First-principles data

At the r2SCANh level, Bi4SnSi5O18 in Pm shows a theoretical band gap of 4.63 eV.

At the HSE06 hybrid DFT level, KTeS3 in P-1 shows a theoretical band gap of 2.20 eV.